Simulation summary

Crystal & Symmetry & Functional & Calculated band-gap energy [eV] \\
\hline
orthorhombic LaMg5Ni2 & Immm, No. 71 & r2SCAN meta-GGA & 0.00 \\
rhombohedral Ca4ZnIn2 & R-3m, No. 166 & r2SCAN meta-GGA & 0.00 \\
trigonal FeBPO4(OH)2 & P3_221, No. 154 & r2SCAN+U & 3.25 \\
monoclinic KCoMnCl5 & C2/c, No. 15 & HSE06 hybrid DFT & 4.21 \\
monoclinic InGa2N3 & Cc, No. 9 & HSE06 hybrid DFT & 1.92 \\
triclinic CsNiHfS3 & P-1, No. 2 & r2SCAN meta-GGA & 0.53 \\
Ca3Ga2Si4 & C2/m & r2SCAN meta-GGA & 0.00 \\
K2LiIrCl6 & P-3m1 & HSE06 hybrid DFT & 3.42 \\
Mn2VTe4 & C2/m & HSE06 hybrid DFT & 0.00 \\
C7H4N4O3Zn & P21/c & r2SCAN+rVV10 & 3.75 \\
tetragonal CaHfO3 & I4/mcm, No. 140 & HSE06 hybrid DFT & 5.82 \\
trigonal RbLaPuBr6 & P-31c, No. 163 & HSE06 hybrid DFT & 1.59 \\
BaPd6Ge4 & P-6m2 & r2SCAN meta-GGA & 0.00 \\
monoclinic LiPbAuSe2 & P2/c, No. 13 & HSE06 hybrid DFT & 0.93 \\
orthorhombic Ba2RhIrN2 & Pmmm, No. 47 & HSE06 hybrid DFT & 0.00 \\
monoclinic KCeVS4 & P2_1/m, No. 11 & HSE06 hybrid DFT & 1.43 \\
orthorhombic Cu2SnS3 & Fdd2, No. 43 & HSE06 hybrid DFT & 0.53 \\
monoclinic C9H5BrO2 & P2_1, No. 4 & HSE06 hybrid DFT & 3.98 \\
orthorhombic Sr4Pt3Au & Pmm2, No. 25 & r2SCAN meta-GGA & 0.00 \\
PuTiO3Cl & C2/m & HSE06 hybrid DFT & 2.51 \\
monoclinic C7H5BrO2 & C2/c, No. 15 & HSE06 hybrid DFT & 4.13 \\
orthorhombic C5H4CuN3O & Pnma, No. 62 & HSE06 hybrid DFT & 2.16 \\
CaMgPtGa & Cmc21 & r2SCAN meta-GGA & 0.00 \\
orthorhombic BaMnO(BO3) & Pnma, No. 62 & HSE06 hybrid DFT & 3.43 \\